formula & symmetry & case & functional & remark & result \\
\hline
Mo3Si & Pm-3n, cubic & freestanding [100]-oriented nanowire, 0.48 nm in diameter,, 6 atoms per unit cell, composition Mo4Si2, T = 300 K, transport along the wire axis & PBEsol + non-self-consistent spin-orbit coupling on rescaled r²SCAN geometries & not checked against measurements; gapped, so only thermal carriers conduct and the value is very unsure & ballistic conductance 0.0428 G₀; ballistic conductance per cross-sectional area 0.0187 ×10¹⁵ S/m²; ratio to the bulk's ballistic conductance per area 0.0232; ratio to the bulk's conductivity (at the same constant relaxation time) 0.0126 \\
gas-phase dissociation MoO2(Me-amd)2 → MoO(Me-amd)2 + O & - & Me-amd: N,N'-dimethylacetamidinato & ωB97M-V//ωB97X-D3(BJ) & not checked against measurements & bond dissociation energy at 0 K 4.80 eV \\
unmodified (10-10) surface of B4-type (wurtzite) ZnO & - & reaction Zn* + 2 CF3COOH(g) → Zn vacancy holding 2 H + Zn(CF3COO)2(g) at a top Zn atom (originally bonded to 3 O), A = 1.34 nm² per surface cell & HSE06-D3(BJ)//r²SCAN+rVV10 & r2SCAN+rVV10 missed its lab check on which materials etch & overall reaction energy per atom removed -0.19 eV \\
uncovered (0001) face of cobalt & - & surface Co atom (bonded to 9 Co, and to C of the adsorbate; 0.1 Å above the adsorbate-free surface's top heavy atom; one of 2 alike) beside reacted AlEt3 (split into C4H10Al (on Co) and C2H5 (on Co)), 1.19 nm⁻² coverage & RPBE ΔSCF on r²SCAN+rVV10 geometries & its lab check passed, but had no case like this; its calibration, in a metal, may not carry over; other products may be lower; about the mean of a spin-split line & core-level Co 2p3/2 binding energy (from the Fermi level, calibrated to one measured line) 778.18 eV \\
gas-phase silylation Rh(C2H4)2(acac) + SiH4 → Rh(C2H4)2(SiH3) + Hacac & - & Hacac: acetylacetone (enol), acac: acetylacetonate & ωB97M-V//ωB97X-D3(BJ) & not checked against measurements & reaction enthalpy at 298 K 73.2 kJ/mol; Gibbs energy of reaction at 100 °C and 1 bar 50.6 kJ/mol; Gibbs energy of reaction at 200 °C and 1 bar 44.0 kJ/mol; Gibbs energy of reaction at 300 °C and 1 bar 37.4 kJ/mol; Gibbs energy of reaction at 400 °C and 1 bar 30.7 kJ/mol \\
CH3C(O)CC(CH3)O adsorbed on Al/Rh-terminated RhAl(110) & - & - & optB88-vdW//rev-vdW-DF2 & the same calculation in rev-vdW-DF2 missed its lab check & formation energy (against CH4(g), H2O(g) and H2(g)) 4.14 eV \\
the gas-phase reaction GeEt2 → GeHEt + C2H4 & - & - & PBE0-D3(BJ) & not checked against measurements & reaction enthalpy at 298 K 131.1 kJ/mol; reaction entropy at 298 K and 1 bar 151 J/(mol K) \\
the aqueous cleavage of the Sn-O bond of Sn(OH)3-OSn(OH)3 (a cluster model of SnO2) by HF2⁻ & - & 3 further explicit waters, etchant at 1 mol/L, a path on which the metal first binds the new group & B3LYP-D4/C-PCM & this method missed its lab check; the metal has fewer neighbors than in many solids, so may react far more easily than its film; the metal may hold too few waters; ωB97M-V's barriers on metals are below measured ones; forms with a further bridge, which can be much lower, were left out & Gibbs energy rise at 25 °C (between the two points that set ωB97M-V's barrier) 48.9 kJ/mol \\
NH* → H* + N* on Al-terminated Al3Ti(110) & - & - & optB88-vdW//rev-vdW-DF2 & not checked against measurements & reaction energy (each species adsorbed separately) 0.37 eV \\
oxygen interstitial defect in a-Ga-Zn-O, Ga/Zn = 1/5 & - & peroxo species when q = 0, r(O–Zn) = 2.01, 2.05, 2.08 Å and, for the partner atom, r(O′–Zn) = 2.00, 2.14 Å & HSE06 (relaxed in HSE06) & a learned potential made the glass; not checked against measurements, and a related check on crystals missed; one site in one model; includes a lasting rearrangement of the glass & transition level above valence band (0/-2) 1.46 eV \\
perovskite SrTiO3:Si (1 Si_Ti per 4 f.u.) & - & fully optimized at 0 GPa, space group P4/m, pseudocubic axes chosen so that a ≤ b ≤ c & PBEsol on r²SCAN+rVV10 geometries & not checked against measurements & mean Born effective charge of Ti along a 6.86 e; mean Born effective charge of Ti along b 6.86 e; mean Born effective charge of Ti along c 6.78 e; mean Born effective charge of O along a -3.01 e; mean Born effective charge of O along b -3.01 e; mean Born effective charge of O along c -2.99 e \\
surface step N2H4* + Cl* → NH2NH* + HCl* on the Hf/N-terminated (100) face of HfN & - & - & optB88-vdW//rev-vdW-DF2 & the same calculation in rev-vdW-DF2 missed its lab check; the program warned about an electronic state; freeing the products takes more than this barrier; probably too high; only an estimate, as no saddle converged; a reactant or product has no intact minimum & activation barrier from the separately adsorbed reactants 1.72 eV \\
H-decorated O vacancy near the interface of amorphous HfO2 on amorphous Al2O3 & - & z = 0.1 Å into amorphous Al2O3, with z = 0 at interface 1 & HSE06 & one site in one model; the passivant doesn't stay bonded at the defect & net spin moment (charge state +2) 1 μB; length of the H atom's shortest bond, to O (charge state +2) 0.994 Å; intrinsic atomic orbital (IAO) charge of the H atom (charge state +2) 0.33 e; largest Hirshfeld spin of one atom, on Hf (charge state +2) 0.48 μB \\
gaseous Si(CH2tBu)(OMe)3⁺ & - & doublet, cation of: trimethoxy(neopentyl)silane & ωB97X-D3(BJ) & - & Si-C distance (center to ligand) 2.119 Å; Si-O distance (center to ligand) 1.596 Å; smallest C-Si-O angle 98 degrees; largest C-Si-O angle 106 degrees; smallest O-Si-O angle 115 degrees; largest O-Si-O angle 116 degrees \\
Si(OH)F2-NHSiH3 + H3PO4 reaction in water (Si–N bond breaking, silicon nitride cluster model) & - & 1 M etchant, 3 more waters treated explicitly, associative channel & LC-ωPBE-D3(BJ)/SMD//B3LYP-D4 & this method missed its lab check & Gibbs energy of the reactant complex relative to the separated reactants (25 °C) 20.6 kJ/mol; Gibbs energy of the first transition state relative to the separated reactants (Si-O forms, 25 °C) 25.9 kJ/mol; Gibbs energy of the first intermediate relative to the separated reactants (adduct, 25 °C) 15.6 kJ/mol; Gibbs energy of the second transition state relative to the separated reactants (H transfer, 25 °C) 27.2 kJ/mol; Gibbs energy of the second intermediate relative to the separated reactants (adduct, 25 °C) -1.2 kJ/mol; Gibbs energy of the product complex relative to the separated reactants (25 °C) -27.8 kJ/mol \\
Sn_In + H near the interface of amorphous Al2O3 on amorphous In3GaZn2O8 & - & z = 0.0 Å into amorphous Al2O3, with z = 0 at interface 1 & HSE06 & one site in one model; not checked against measurements & binding energy (positive if bound) relative to interstitial H 5.3 Å into the amorphous In3GaZn2O8 (Fermi level at the VBM of amorphous In3GaZn2O8) -0.66 eV; binding energy (positive if bound) relative to interstitial H 5.3 Å into the amorphous In3GaZn2O8 (Fermi level at mid-gap of amorphous In3GaZn2O8) -0.66 eV; binding energy (positive if bound) relative to interstitial H 5.3 Å into the amorphous In3GaZn2O8 (Fermi level at the CBM of amorphous In3GaZn2O8) -0.66 eV \\